VCrIr3Fe3 (P-6m2, No. 187) | MACE-MPA-0 (machine-learned potential) | formation energy per atom: -0.17 eV atom⁻¹